DFT results

When one impact of a neutral 25 eV Ar atom on α-cristobalite SiO2(101) at 4.9 single silanols nm⁻² after addition of HCl (2.5 nm⁻²) (incident along the normal, on a line that passes 1.64 Å from O 0.3 Å below the top and 1.97 Å from H at the top, slab at 0 K, depths below the host's highest atom, negative above it) is calculated with r2SCAN molecular dynamics (remark: the total energy wasn't well conserved; one trajectory, not a mean), the kinetic energy carried by the projectile 1.2 fs into the trajectory is 25.01 eV, the kinetic energy carried by the projectile 7.1 fs into the trajectory is 24.98 eV, the kinetic energy carried by the projectile 13 fs into the trajectory is 24.92 eV, the kinetic energy carried by the projectile 18.9 fs into the trajectory is 24.82 eV, the kinetic energy carried by the projectile 24.9 fs into the trajectory is 24.33 eV and the kinetic energy carried by the projectile 30.8 fs into the trajectory is 22.62 eV.